Calculated properties

tetragonal GeLaNbO8Si in I-4m2; GGA-PBE (remark: doubtful: it includes the strain energy of another functional's geometry); formation energy -2.45 eV per atom
Hf2CN in R-3m, Zr substituting for Hf, 1 in 14; GGA-PBEsol; near-Fermi-level density of states (DOS, window half-width ≈ 0.4 eV) 0.220 states/eV per atom
trigonal Mo3S4Se4W in P3m1, Se_Mo^× defect (next to 6 S), 36-atom supercell; PBE+D3(BJ); avg. 1NN radial relaxation around the defect (+ outward, − inward) 0.122 angstrom; maximum host-atom displacement 0.170 angstrom
HfTiSi4 in P2/c, (001) surface, 12.2 Å film; GGA-PBE; electron work function 4.65 eV
wurtzite CdSe in P63mc, S substituting for Se, 1 in 18; PBE0@PBE; computed largest gap near E_F 2.336 eV; computed gap between the highest occupied and lowest unoccupied levels 2.336 eV; vs experiment: undoped CdSe (P63mc): band gap = 1.74 eV (300 K)
rhombohedral Al3As4In2Sb in R3m; PET-MAD-S 1.6 (machine-learned potential); C44 26.59 GPa
VWN2 in Imm2, (100) surface, 5.6 Å film; BLYP (remark: doubtful: it includes the strain energy of another functional's geometry); surface formation energy 2.04 J/m2
rhombohedral ordered CdS0.6Se0.4 in R3m, (11-20) surface, 8.4 Å thin film; GGA-PBE (remark: doubtful: it includes the strain energy of another functional's geometry); surface formation energy 0.30 J/m2